{"formula": "InGaZnO4 (amorphous, low density, 5.53 g/cm³)", "case": "O atom (bonded to 2 Ga and 1 Zn; 2.81 Å from the defect) at an O vacancy holding one H (charge +1; as H on metal; the missing O was bonded to 1 In and 2 Ga; nearest metals Ga at 1.7 Å, In at 2.2 Å, Ga at 2.5 Å, Zn at 3.0 Å and Ga at 3.5 Å)", "xc": "r2SCAN", "remark": "such values missed their lab check; a learned potential made the glass", "¹⁷O quadrupole coupling constant (C_Q) [MHz]": 4.80, "electric field gradient asymmetry parameter": 0.35}
{"formula": "amorphous InGaO_x (In/Ga = 3/1)", "case": "O atom (bonded to 2 In and 1 Ga at 1.81 to 2.19 Å), melt-quench model no. 2, without defects", "xc": "r2SCAN", "remark": "such values missed their lab check; a learned potential made the glass", "¹⁷O quadrupole coupling constant (C_Q) [MHz]": 5.37, "electric field gradient asymmetry parameter": 0.58}
{"formula": "amorphous multicomponent oxide with In, Ga and Zn cations in a mole ratio of 3:1:1", "case": "O atom (bonded to 3 In and 1 Ga at 1.87 to 2.36 Å), melt-quench model no. 3, without defects", "xc": "r2SCAN", "remark": "such values missed their lab check; a learned potential made the glass", "¹⁷O quadrupole coupling constant (C_Q) [MHz]": 3.66, "electric field gradient asymmetry parameter": 0.64}
{"formula": "amorphous InZnO_x (In/Zn = 5/1)", "case": "O atom (bonded to 3 In at 2.10 to 2.15 Å), melt-quench model no. 1, without defects", "xc": "HSE06 on r2SCAN geometries", "remark": "such values missed their lab check; a learned potential made the glass", "¹⁷O quadrupole coupling constant (C_Q) [MHz]": 5.62}
{"formula": "amorphous InZnO_x (In/Zn = 1/2)", "case": "O atom (bonded to 1 In and 3 Zn; 3.95 Å from the defect) at an O vacancy (charge 0; the missing O was bonded to 2 In and 2 Zn; nearest metals In at 2.0 Å, Zn at 2.0 Å, Zn at 2.1 Å, In at 2.4 Å and Zn at 3.4 Å)", "xc": "LAK on r2SCAN geometries", "remark": "such values missed their lab check; a learned potential made the glass; it may ionize in a larger cell", "¹⁷O quadrupole coupling constant (C_Q) [MHz]": 1.26}
{"formula": "amorphous In-Ga-Zn oxide (In:Ga:Zn = 1:4:1)", "case": "O atom (bonded to 3 In; 2.82 Å from the defect) at an O vacancy holding two H (charge +2; as one H on metal and a hydroxyl; the missing O was bonded to 3 Ga; nearest metals Ga at 1.8 Å, Ga at 2.4 Å, Ga at 2.8 Å, Ga at 2.9 Å and Ga at 3.1 Å)", "xc": "HSE06 on r2SCAN geometries", "remark": "such values missed their lab check; a learned potential made the glass", "¹⁷O quadrupole coupling constant (C_Q) [MHz]": 6.53}
{"formula": "amorphous In-Ga-Zn oxide (In:Ga:Zn = 4:1:1)", "case": "O atom (bonded to 3 In; 3.72 Å from the defect) at interstitial H (charge +1; as a hydroxyl; nearest metals Ga at 2.4 Å, In at 2.7 Å, In at 2.7 Å, Ga at 2.9 Å and Ga at 3.1 Å)", "xc": "LAK on r2SCAN geometries", "remark": "such values missed their lab check; a learned potential made the glass; the sign means little, as η is near 1", "¹⁷O quadrupole coupling constant (C_Q) [MHz]": -4.56}
{"formula": "amorphous multicomponent oxide with In, Ga and Zn cations in a mole ratio of 10:1:1", "case": "O atom (bonded to 2 In, 1 Ga and 1 Zn; to 2 In and 1 Ga without the defect; 2.00 Å from the defect) at interstitial H (charge -1; as a hydroxyl; nearest metals Ga at 2.4 Å, In at 2.4 Å, Zn at 2.6 Å, In at 2.8 Å and In at 3.1 Å)", "xc": "LAK on r2SCAN geometries", "remark": "such values missed their lab check; a learned potential made the glass; metals trap two of the electrons, and in HSE06 such forms are almost never as stable as charge +1; includes a lasting rearrangement of the glass", "¹⁷O quadrupole coupling constant (C_Q) [MHz]": 2.83}
{"formula": "amorphous multicomponent oxide with In, Ga and Zn cations in a mole ratio of 1:1:4", "case": "O atom (bonded to 1 Ga and 2 Zn at 1.85 to 1.90 Å), melt-quench model no. 3, without defects", "xc": "HSE06 on r2SCAN geometries", "remark": "such values missed their lab check; a learned potential made the glass", "¹⁷O quadrupole coupling constant (C_Q) [MHz]": 4.07}
{"formula": "amorphous In-Ga-Zn oxide (In:Ga:Zn = 2:1:1)", "case": "O atom (bonded to 2 In and 1 Ga at 1.81 to 2.16 Å), defect-free, quenched sample 6", "xc": "r2SCAN", "remark": "such values missed their lab check; a learned potential made the glass", "¹⁷O quadrupole coupling constant (C_Q) [MHz]": 2.98, "electric field gradient asymmetry parameter": 0.45}
{"formula": "amorphous multicomponent oxide with In, Ga and Zn cations in a mole ratio of 4:2:3", "case": "O atom (bonded to 1 In, 2 Ga and 1 Zn at 1.96 to 2.40 Å), melt-quench model no. 5, without defects", "xc": "HSE06 on r2SCAN geometries", "remark": "such values missed their lab check; a learned potential made the glass", "¹⁷O quadrupole coupling constant (C_Q) [MHz]": -2.24}
{"formula": "amorphous multicomponent oxide with In, Ga and Zn cations in a mole ratio of 1:2:1", "case": "O atom (bonded to 1 In and 2 Ga; 2.56 Å from the defect) at an O vacancy (charge +2; the missing O was bonded to 3 Ga; nearest metals Ga at 2.5 Å, Ga at 2.6 Å, Ga at 2.8 Å, Zn at 3.5 Å and Ga at 3.6 Å)", "xc": "r2SCAN", "remark": "such values missed their lab check; a learned potential made the glass; includes a lasting rearrangement of the glass", "¹⁷O quadrupole coupling constant (C_Q) [MHz]": 5.26, "electric field gradient asymmetry parameter": 0.81}
{"formula": "amorphous GaZnO_x (Ga/Zn = 1/2)", "case": "O atom (bonded to 2 Ga and 1 Zn; to 2 Ga and 2 Zn without the defect; 3.54 Å from the defect) at interstitial H (charge -1; as H on metal; nearest metals Ga at 1.6 Å, Zn at 1.8 Å, Zn at 2.8 Å, Ga at 2.9 Å and Ga at 2.9 Å)", "xc": "LAK on r2SCAN geometries", "remark": "such values missed their lab check; a learned potential made the glass; usually not the lowest form at this charge; the sign means little, as η is near 1", "¹⁷O quadrupole coupling constant (C_Q) [MHz]": 2.40}
{"formula": "amorphous GaZnO_x (Ga/Zn = 1/5)", "case": "O atom (bonded to 1 Ga and 2 Zn; 3.63 Å from the defect) at interstitial H (charge -1; as H on metal; nearest metals Zn at 1.6 Å, Zn at 1.8 Å, Zn at 1.9 Å, Zn at 3.3 Å and Zn at 3.4 Å)", "xc": "r2SCAN", "remark": "such values missed their lab check; a learned potential made the glass; usually not the lowest form at this charge; the sign means little, as η is near 1", "¹⁷O quadrupole coupling constant (C_Q) [MHz]": -5.14, "electric field gradient asymmetry parameter": 0.92}
{"formula": "amorphous Ga-Zn oxide (Ga:Zn = 1:1)", "case": "O atom (bonded to 1 Ga and 3 Zn; 3.82 Å from the defect) at interstitial H (charge -1; as a hydroxyl; nearest metals Ga at 2.3 Å, Zn at 2.5 Å, Zn at 2.8 Å, Zn at 2.9 Å and Zn at 3.0 Å)", "xc": "LAK on r2SCAN geometries", "remark": "such values missed their lab check; a learned potential made the glass; metals trap two of the electrons, and in HSE06 such forms are almost never as stable as charge +1; includes a lasting rearrangement of the glass; the sign means little, as η is near 1", "¹⁷O quadrupole coupling constant (C_Q) [MHz]": -3.00}
{"formula": "amorphous In-Ga-Zn oxide (In:Ga:Zn = 5:1:6)", "case": "O atom (bonded to 1 In, 1 Ga and 2 Zn at 1.83 to 2.25 Å), defect-free, quenched sample 2", "xc": "r2SCAN", "remark": "such values missed their lab check; a learned potential made the glass", "¹⁷O quadrupole coupling constant (C_Q) [MHz]": 4.52, "electric field gradient asymmetry parameter": 0.41}